gas-phase reaction NbH(OEt)4 → Nb(OEt)3 + EtOH; ωB97M-V//PBE0-D3(BJ) (remark: not checked against measurements; the saddle lies below the separated products); single-step enthalpy barrier at 298 K 198.1 kJ mol⁻¹; one-step Gibbs energy of the transition state relative to the reactants at 298 K and 1 bar 195 kJ mol⁻¹; one-step Gibbs energy of the transition state relative to the reactants at 500 K and 1 bar 194 kJ mol⁻¹; one-step Gibbs energy of the transition state relative to the reactants at 700 K and 1 bar 193 kJ mol⁻¹
gas-phase reaction Zn(C2H5)(acac) → Zn(C2H5)(CH3) + CH3C(O)CHCO, acac: acetylacetonate; r2SCAN+rVV10//PBE0-D3(BJ) (remark: the same calculation in ωB97M-V missed its lab check on main-group barriers; the saddle lies below the separated products; a bond opens before this saddle, over an unknown barrier); single-step activation enthalpy at 298 K 222.8 kJ mol⁻¹
gas-phase reaction Si(CH3)3(OH) → Si(CH3)2(O) + CH4; CCSD(T)//PBE0-D3(BJ) (remark: the same calculation in ωB97M-V missed its lab check on main-group barriers); single-step activation enthalpy at 298 K 265.7 kJ mol⁻¹
gas-phase reaction SnH3(NHMe) → SnH4 + HN=CH2; ωB97M(2)//PBE0-D3(BJ) (remark: not checked against measurements); single-step enthalpy barrier at 298 K 276.7 kJ mol⁻¹
the gas-phase reaction La(NiPr2)3 → LaH(NiPr2)2 + iPrN=CMe2; PBE0-D3(BJ) (remark: not checked against measurements; the saddle lies below the separated products); single-step enthalpy barrier at 298 K 93.0 kJ mol⁻¹; entropy of activation at 298 K and 1 bar (one step) -13 J/(mol K)
gas-phase reaction Sc(iPr)3 → ScH(iPr)2 + propene; r2SCAN-D4//PBE0-D3(BJ) (remark: not checked against measurements; the saddle lies below the separated products); single-step enthalpy barrier at 298 K 62.6 kJ mol⁻¹
gas-phase reaction (CH3)3CNH2 → CH3C(CH2)CH3 + NH3; ωB97M(2)//PBE0-D3(BJ) (remark: the same calculation in ωB97M-V missed its lab check on main-group barriers); single-step activation enthalpy at 298 K 291.2 kJ mol⁻¹
reaction MoO₂Br₂(g) + SiH₂Cl₂(g) → MoO₂(SiHCl₂)Br(g) + HBr(g); ωB97M-V//ωB97X-D3(BJ) (remark: not checked against measurements); enthalpic barrier at 298 K from infinitely separated reactants along the singlet reaction path 167.3 kJ mol⁻¹